RbCdAsBr₃Cl₃ (space group P1, #1); GGA-PBEsol; Debye temperature derived from elastic moduli 128.6 K